DFT results

With DFT (LDA), we obtain for MnNi4Si4Ge2 (space group C2) a theoretical VBM–CBM gap of 0.0 eV.